Calculated properties

At the optB88-vdW//rev-vdW-DF2 level, the reaction Ni(CO)4(g) + SiH3N(CH3)2(g) → NiSi(s) + CH3NCH2(g) + 4 CO(g) + 2 H2(g) (remark: this method missed its lab check, putting depositions too far uphill) shows an electronic reaction energy of 3.19 eV, a reaction free energy with each gas at 1 bar (200 °C) of -0.32 eV, a reaction free energy with each gas at 1 bar (300 °C) of -0.97 eV and a reaction free energy with each gas at 1 bar (400 °C) of -1.61 eV. At the RPBE//rev-vdW-DF2 level, the reaction MoO2F2(g) + 6 HCOOH(g) → Mo(s) + 6 CO2(g) + 3 H2(g) + 2 H2O(g) + 2 HF(g) (remark: this method missed its lab check, putting depositions too far uphill) shows an electronic reaction energy of 0.02 eV, a reaction free energy with each gas at 1 bar (200 °C) of -3.93 eV, a reaction free energy with each gas at 1 bar (300 °C) of -4.62 eV and a reaction free energy with each gas at 1 bar (400 °C) of -5.31 eV. At the RPBE//rev-vdW-DF2 level, the reaction Rh(Me-amd)(CO)2(g) + 5/2 O3(g) → Rh(s) + CH3NC(CH3)NCH2(g) + 2 CO2(g) + 5/2 O2(g) + 1/2 H2O(g) (Me-amd: N,N'-dimethylacetamidinate) (remark: this method missed its lab check, putting depositions too far uphill) shows an electronic reaction energy of -8.60 eV, a reaction free energy with each gas at 1 bar (200 °C) of -10.15 eV, a reaction free energy with each gas at 1 bar (300 °C) of -10.47 eV and a reaction free energy with each gas at 1 bar (400 °C) of -10.79 eV. According to RPBE//rev-vdW-DF2, the reaction 3/2 RuSi(s) + Ru(chd)(CO)3(g) → 3/2 SiO2(s) + 5/2 Ru(s) + 7 C(s) + 2 CH4(g) (chd: 1,3-cyclohexadiene) (remark: this method missed its lab check, putting depositions too far uphill) has an electronic reaction energy of -6.86 eV, a reaction free energy with each gas at 1 bar (200 °C) of -6.77 eV, a reaction free energy with each gas at 1 bar (300 °C) of -6.74 eV and a reaction free energy with each gas at 1 bar (400 °C) of -6.70 eV. According to optB88-vdW//rev-vdW-DF2, the reaction Ru(PhEt)(chd)(g) + 8 O2(g) → Ru(s) + C6H6(g) + 8 CO2(g) + 6 H2(g) (PhEt: ethylbenzene, chd: 1,3-cyclohexadiene) (remark: this method missed its lab check, putting depositions too far uphill) has an electronic reaction energy of -31.71 eV, a reaction free energy with each gas at 1 bar (200 °C) of -36.05 eV, a reaction free energy with each gas at 1 bar (300 °C) of -36.76 eV and a reaction free energy with each gas at 1 bar (400 °C) of -37.49 eV. According to RPBE//rev-vdW-DF2, the reaction Ti(N(CH3)2)3Cp(g) + Si2H6(g) → TiSi2(s) + 3 CH3NCH2(g) + 5/2 C2H4(g) + 2 H2(g) (remark: this method missed its lab check, putting depositions too far uphill) has an electronic reaction energy of 2.51 eV, a reaction free energy with each gas at 1 bar (200 °C) of -1.60 eV, a reaction free energy with each gas at 1 bar (300 °C) of -2.39 eV and a reaction free energy with each gas at 1 bar (400 °C) of -3.17 eV. According to RPBE//rev-vdW-DF2, the reaction 1/2 Co2(CO)8(g) + 6 SiH2Cl2(g) → CoSi2(s) + 4 SiHCl3(g) + 4 CO(g) + 4 H2(g) (remark: this method missed its lab check, putting depositions too far uphill) has an electronic reaction energy of 1.38 eV, a reaction free energy with each gas at 1 bar (200 °C) of -2.08 eV, a reaction free energy with each gas at 1 bar (300 °C) of -2.71 eV and a reaction free energy with each gas at 1 bar (400 °C) of -3.36 eV. According to RPBE//rev-vdW-DF2, the reaction 55/14 Ni2Si(s) + NiCl2(g) → 2/7 Ni31Si12(s) + 1/2 SiCl4(g) (remark: this method missed its lab check, putting depositions too far uphill) has an electronic reaction energy of -1.92 eV, a reaction free energy with each gas at 1 bar (200 °C) of -1.41 eV, a reaction free energy with each gas at 1 bar (300 °C) of -1.31 eV and a reaction free energy with each gas at 1 bar (400 °C) of -1.21 eV. At the rev-vdW-DF2 level, the reaction Ir(CH2CHCH2)3(g) + 3/2 H2(g) → Ir(s) + 3 CH3CHCH2(g) (remark: this method missed its lab check, putting depositions too far uphill) shows an electronic reaction energy of -2.26 eV, a reaction free energy with each gas at 1 bar (200 °C) of -2.95 eV, a reaction free energy with each gas at 1 bar (300 °C) of -3.14 eV and a reaction free energy with each gas at 1 bar (400 °C) of -3.31 eV. At the rev-vdW-DF2 level, the gas-to-solid reaction forming one NbSi2(s) from NbI5(g) and 13/2 Si2H6(g), with 5/4 SiI4(g) and 39/4 SiH4(g) as by-products (remark: this method missed its lab check, putting depositions too far uphill) shows an electronic reaction energy of -2.79 eV, a reaction free energy with each gas at 1 bar (200 °C) of -4.35 eV, a reaction free energy with each gas at 1 bar (300 °C) of -4.64 eV and a reaction free energy with each gas at 1 bar (400 °C) of -4.90 eV. At the r2SCAN+rVV10//rev-vdW-DF2 level, the reaction Ni(CH2CHCH2)Cp(g) + 2/3 Si3H8(g) → NiSi2(s) + CpH(g) + CH3CHCH2(g) + 5/3 H2(g) (remark: this method missed its lab check, putting depositions too far uphill) shows an electronic reaction energy of -2.53 eV, a reaction free energy with each gas at 1 bar (200 °C) of -3.54 eV, a reaction free energy with each gas at 1 bar (300 °C) of -3.76 eV and a reaction free energy with each gas at 1 bar (400 °C) of -3.98 eV. At the r2SCAN+rVV10//rev-vdW-DF2 level, the reaction [RuCl2(CO)3]2(g) + 10 SiH3Cl(g) → Ru2Si3(s) + 7 SiCl2(g) + 6 CO(g) + 15 H2(g) (remark: this method missed its lab check, putting depositions too far uphill) shows an electronic reaction energy of 11.78 eV, a reaction free energy with each gas at 1 bar (200 °C) of 0.02 eV, a reaction free energy with each gas at 1 bar (300 °C) of -2.17 eV and a reaction free energy with each gas at 1 bar (400 °C) of -4.36 eV. According to r2SCAN+rVV10//rev-vdW-DF2, the reaction TiBr4(g) + 7/3 Al(CH3)3(g) + 7/2 H2(g) → TiAl(s) + 4/3 AlBr3(g) + 7 CH4(g) (remark: this method missed its lab check, putting depositions too far uphill) has an electronic reaction energy of -5.00 eV, a reaction free energy with each gas at 1 bar (200 °C) of -4.68 eV, a reaction free energy with each gas at 1 bar (300 °C) of -4.73 eV and a reaction free energy with each gas at 1 bar (400 °C) of -4.75 eV. At the optB88-vdW//rev-vdW-DF2 level, the reaction ScCp2Cl(g) + 4 AlH3(N(CH3)3)(g) → Al3Sc(s) + AlCl(g) + 2 CpH(g) + 4 N(CH3)3(g) + 5 H2(g) (remark: this method missed its lab check, putting depositions too far uphill) shows an electronic reaction energy of 3.63 eV, a reaction free energy with each gas at 1 bar (200 °C) of -0.78 eV, a reaction free energy with each gas at 1 bar (300 °C) of -1.65 eV and a reaction free energy with each gas at 1 bar (400 °C) of -2.52 eV. According to RPBE//rev-vdW-DF2, the reaction Ni(CH2CHCH2)Cp(g) + 5 Al(CH3)3(g) → NiAl3(s) + 2 AlCp(g) + 13/2 C2H2(g) + 16 H2(g) (remark: this method missed its lab check, putting depositions too far uphill) has an electronic reaction energy of 21.19 eV, a reaction free energy with each gas at 1 bar (200 °C) of 8.42 eV, a reaction free energy with each gas at 1 bar (300 °C) of 6.38 eV and a reaction free energy with each gas at 1 bar (400 °C) of 4.31 eV. According to RPBE//rev-vdW-DF2, the reaction 37/4 RhSi(s) + [RhCl(CO)2]2(g) → 9/4 Rh5Si3(s) + 2 SiO2(s) + 4 C(s) + 1/2 SiCl4(g) (remark: this method missed its lab check, putting depositions too far uphill) has an electronic reaction energy of -8.52 eV, a reaction free energy with each gas at 1 bar (200 °C) of -7.36 eV, a reaction free energy with each gas at 1 bar (300 °C) of -7.14 eV and a reaction free energy with each gas at 1 bar (400 °C) of -6.91 eV. According to r2SCAN+rVV10//rev-vdW-DF2, the reaction Cu(P(CH3)3)(acac)(g) + 9/2 [AlH(CH3)2]2(g) → CuAl2(s) + AlH2(acac)(g) + 6 Al(CH3)3(g) + P(CH3)3(g) + 7/2 H2(g) (acac: acetylacetonate) (remark: this method missed its lab check, putting depositions too far uphill) has an electronic reaction energy of 1.36 eV, a reaction free energy with each gas at 1 bar (200 °C) of -3.12 eV, a reaction free energy with each gas at 1 bar (300 °C) of -3.96 eV and a reaction free energy with each gas at 1 bar (400 °C) of -4.81 eV. At the r2SCAN+rVV10//rev-vdW-DF2 level, the reaction 1/2 Ru(s) + N2O(g) → 1/2 RuO2(s) + N2(g) (remark: not checked against measurements) shows an electronic reaction energy of -2.28 eV, a reaction free energy with each gas at 1 bar (200 °C) of -2.23 eV, a reaction free energy with each gas at 1 bar (300 °C) of -2.21 eV and a reaction free energy with each gas at 1 bar (400 °C) of -2.20 eV.